rev-vdW-DF2 predicts that trigonal W2Ta2Se5Te3 (P3m1) has a formation energy of -0.5 eV/atom.